Computed values

Formula	System	Functional	Remark	Stacking energy relative to AbBcBbA BaAcAaB [meV per unit cell]	vdW gap d_vdW (atomic plane to atomic plane) [Å]	Potential step (top vacuum minus bottom vacuum) [mV]
bilayer of MoSiGeN4 (N-Ge-N-Mo-N-Si-N from the bottom) on MoSi2N4 midway between AbBcBbA BaAcAaB and AbBcBbA CbBaBbC stacking	sites lettered from the bottom, anions in capitals, strained to a common lattice	r²SCAN+rVV10	not checked against measurements	33.50	3.018	583.7